rev-vdW-DF2 gives a substitutional I impurity at the Te site in tetragonal Nb5Te4 (niobium telluride) (I4/m) (1 in 12) (remark: doubtful: the average over energy may be far from the value at the Fermi level itself, and can even change the other way) a density of states within about 0.4 eV of the Fermi energy of 0.494 states/eV per atom.

PBEsol gives neutral antisite In on the Sb sublattice in tetragonal In3SbSe2 (I4/mmm) (30-atom cell) a density of states within about 0.4 eV of the Fermi energy of 0.323 states/eV per atom.